Formula; Symmetry; Method; Result
orthorhombic Lu₂ZrO₅; Cmcm, no. 63; r2SCAN+U ΔSCF, scaled to measurement; energy of Ce³⁺'s lowest 4f-5d absorption 3.06 eV
Ba2Mg(BO3)2; R-3m; r2SCAN+U ΔSCF, scaled to measurement; "energy of Ce³⁺'s lowest 4f-5d absorption 4.14 eV; energy of Ce³⁺'s 5d-4f emission 3.39 eV"
monoclinic K₂Sr₃Br₈; C2/m, no. 12; r2SCAN+U ΔSCF, scaled to measurement; "energy of Ce³⁺'s lowest 4f-5d absorption 3.48 eV; energy of Ce³⁺'s 5d-4f emission 3.36 eV"